{"formula": "CH3NC(CH2)NCH* dissociation into CH3NCCH2* and HCN* on Ru(10-11)", "xc": "harmonic transition-state theory on r²SCAN+rVV10//rev-vdW-DF2", "remark": "the same calculation in rev-vdW-DF2 missed its lab check on barriers", "log10(kf/s⁻¹) at 200 °C": 7.4, "log10(kf/s⁻¹) at 300 °C": 8.5, "log10(kf/s⁻¹) at 400 °C": 9.3, "log10 kb (s⁻¹ per site, unit coverages) at 300 °C": -1.1}
{"formula": "HCOO(ads) → HCO(ads) + O(ads) on the Ir(211) surface", "xc": "harmonic transition-state theory on r²SCAN+rVV10//rev-vdW-DF2", "remark": "the same calculation in rev-vdW-DF2 missed its lab check on barriers", "log10(kf/s⁻¹) at 200 °C": -1.9, "log10(kf/s⁻¹) at 300 °C": 0.5, "log10(kf/s⁻¹) at 400 °C": 2.3, "log10 kb (s⁻¹ per site, unit coverages) at 300 °C": 0.2}